| crystal | symmetry | functional | remark | energy of mixing from AlP and AlSb in the P42/mnm structure [meV/atom] |
|---|---|---|---|---|
| Al2SbP | I-42d, #122 | r2SCAN+rVV10 | doubtful: it includes the strain energy of another functional's geometry | 75.29 |
| Al4Sb3P | Imma, #74 | mBEEF | doubtful: it includes the strain energy of another functional's geometry | 47.30 |
| Al8Sb3P5 | C2, #5 | HSE12s | doubtful: it includes the strain energy of another functional's geometry | 74.61 |